DFT results

RPBE predicts that the (101) surface plane of InHf in P4/mmm has a RPBE ΔE_ads(*H) of -0.62 eV, an OH adsorption energy (RPBE) of -1.42 eV and a RPBE adsorption energy of H relative to that of OH of 0.79 eV.